{"formula": "Ni1 V7", "sg": "I4/mmm", "xc": "LDA (VWN)", "density of states N(E) averaged over approximately EF ± 0.2 eV [states/eV per atom]": 0.993}
{"formula": "In1 Sb2 Sn1", "sg": "P4/mmm", "case": "-3% biaxial strain in the (001) plane, other dimensions held", "xc": "HISS", "remark": "doubtful: the k-mesh, or the interpolation on it, may be too coarse", "density of states N(E) averaged over approximately EF ± 0.2 eV [states/eV per atom]": 0.417, "average Fermi velocity [10⁵ m/s]": 9.659}
{"formula": "Li1 Pt3", "sg": "Pm-3m", "case": "on the lattice of ErPt3", "xc": "r2SCAN meta-GGA", "remark": "doubtful", "density of states N(E) averaged over approximately EF ± 0.2 eV [states/eV per atom]": 0.759, "average Fermi velocity [10⁵ m/s]": 4.152}
{"formula": "Ag1 Al2 Se4", "sg": "P-42m", "case": "on the lattice of AgAl2Te4", "xc": "DFT (PBEsol)", "density of states N(E) averaged over approximately EF ± 0.2 eV [states/eV per atom]": 0.827, "arithmetic mean of the Voigt and Reuss shear moduli [GPa]": 12.12, "aggregate Young's modulus Y (VRH) [GPa]": 27.80, "elastic stiffness constant C11 [GPa]": 28.10, "elastic stiffness constant C12 [GPa]": 10.33, "elastic stiffness constant C13 [GPa]": 5.04}
{"formula": "AgAuIn8", "sg": "C222", "xc": "MS2", "remark": "doubtful", "density of states N(E) averaged over approximately EF ± 0.2 eV [states/eV per atom]": 0.390}
{"formula": "Ge1 Ni2 Si1 Sr1", "sg": "I4mm", "xc": "PBEsol+SOC", "density of states N(E) averaged over approximately EF ± 0.2 eV [states/eV per atom]": 0.623}
{"formula": "Hf5Au3", "sg": "P4/mmm", "xc": "r²SCAN+rVV10", "density of states N(E) averaged over approximately EF ± 0.2 eV [states/eV per atom]": 0.632}
{"formula": "Cd2 Mg1 Zn6", "sg": "C2/m", "xc": "MS-B86bl", "density of states N(E) averaged over approximately EF ± 0.2 eV [states/eV per atom]": 0.243}
{"formula": "Ag6 Au2 Mn1", "sg": "P-1", "case": "-2% uniaxial strain along [100]", "xc": "r2SCAN meta-GGA", "density of states N(E) averaged over approximately EF ± 0.2 eV [states/eV per atom]": 0.306, "spin polarisation of the electronic states near the Fermi level [%]": -13.67, "highest spin magnetic moment among all atomic sites [Bohr magnetons]": 4.130}
{"formula": "Al2 Au2 Ba1", "sg": "I4/mmm", "case": "at 0.5 GPa", "xc": "optB86b-vdW", "density of states N(E) averaged over approximately EF ± 0.2 eV [states/eV per atom]": 0.680, "enthalpy with the P4/nmm phase taken as zero [meV atom⁻¹]": 64.02}
{"formula": "Ba2 Cu1 Pt1 Sb2", "sg": "P-6m2", "case": "+1.5% biaxial strain in the (0001) plane", "xc": "TASK", "density of states N(E) averaged over approximately EF ± 0.2 eV [states/eV per atom]": 0.421}
{"formula": "Ba2 Cu1 P2", "sg": "Cmc21", "case": "+3% shear strain between [100] and [001]", "xc": "optB88-vdW", "density of states N(E) averaged over approximately EF ± 0.2 eV [states/eV per atom]": 0.615}
{"formula": "CoSn2", "sg": "I4/mcm", "xc": "DFT-LDA", "density of states N(E) averaged over approximately EF ± 0.2 eV [states/eV per atom]": 0.506}
{"formula": "Ag1 Mg4 Pt2", "sg": "R-3m", "case": "-0.8% biaxial strain in the (0001) plane", "xc": "HSE06 hybrid DFT", "density of states N(E) averaged over approximately EF ± 0.2 eV [states/eV per atom]": 0.281}
{"formula": "Ce2Ru2Al2C", "sg": "C2/m", "case": "-1.5% uniaxial strain along [100]", "xc": "r2SCAN meta-GGA", "remark": "doubtful: the run may have ended in a false, metastable or unconverged electronic or spin state", "density of states N(E) averaged over approximately EF ± 0.2 eV [states/eV per atom]": 1.338, "spin polarisation of the electronic states near the Fermi level [%]": 58.43, "highest spin magnetic moment among all atomic sites [Bohr magnetons]": 0.707}
{"formula": "PdCo2PtSn2", "sg": "P3m1", "xc": "PBEsol+SOC", "density of states N(E) averaged over approximately EF ± 0.2 eV [states/eV per atom]": 0.791, "highest spin magnetic moment among all atomic sites [Bohr magnetons]": 1.236, "largest magnitude of the atomic orbital moment μL [Bohr magnetons]": 0.079}
{"formula": "MgPtGa", "sg": "I4mm", "xc": "HSE06 hybrid DFT", "density of states N(E) averaged over approximately EF ± 0.2 eV [states/eV per atom]": 0.217, "average Fermi velocity [10⁵ m/s]": 10.35}
{"formula": "Au1 Mg1 Zr1", "sg": "P4/nmm", "xc": "HSE06 hybrid DFT", "density of states N(E) averaged over approximately EF ± 0.2 eV [states/eV per atom]": 0.256, "arithmetic mean of the Voigt and Reuss shear moduli [GPa]": 50.45, "aggregate Young's modulus Y (VRH) [GPa]": 123.5, "elastic stiffness constant C11 [GPa]": 143.2, "elastic stiffness constant C12 [GPa]": 48.68, "elastic stiffness constant C13 [GPa]": 51.13}
{"formula": "Au5 Nb1", "sg": "Cmmm", "xc": "HSE06 hybrid DFT", "density of states N(E) averaged over approximately EF ± 0.2 eV [states/eV per atom]": 0.591}
{"formula": "Ti2IrPtCu2Al2", "sg": "P-4m2", "xc": "DFT (PBEsol)", "density of states N(E) averaged over approximately EF ± 0.2 eV [states/eV per atom]": 0.628}
{"formula": "Bi1 N1 S2 U2", "sg": "P-4m2", "xc": "PBEsol+SOC", "remark": "doubtful", "density of states N(E) averaged over approximately EF ± 0.2 eV [states/eV per atom]": 1.466, "highest spin magnetic moment among all atomic sites [Bohr magnetons]": 1.544, "largest magnitude of the atomic orbital moment μL [Bohr magnetons]": 1.883}
{"formula": "Au1 Cu1 In1 Pd1", "sg": "Pmmm", "xc": "DFT (PBEsol)", "density of states N(E) averaged over approximately EF ± 0.2 eV [states/eV per atom]": 0.362, "average Fermi velocity [10⁵ m/s]": 7.650}
{"formula": "D019 Fe3Ga", "experiment": "Fe3Ga (Fm-3m): ordered moment 2.18 μB (for Fe, 298 K, site D)", "xc": "DFT (PBEsol)", "density of states N(E) averaged over approximately EF ± 0.2 eV [states/eV per atom]": 0.756, "spin polarisation of the electronic states near the Fermi level [%]": 6.47, "highest spin magnetic moment among all atomic sites [Bohr magnetons]": 2.154, "E_MAE (easy axis > 0) [meV atom⁻¹]": -0.157, "magneto-crystalline anisotropy energy (MAE) per volume (positive values favour an easy axis) [MJ/m³]": -2.169, "orbital part of the moment on the most strongly magnetic element [Bohr magnetons]": 0.051}
{"formula": "Ga1 Ge1", "sg": "F-43m", "xc": "vdW-DF2", "density of states N(E) averaged over approximately EF ± 0.2 eV [states/eV per atom]": 0.723, "average Fermi velocity [10⁵ m/s]": 6.132, "arithmetic mean of the Voigt and Reuss shear moduli [GPa]": 3.93, "elastic stiffness constant C44 [GPa]": 8.84}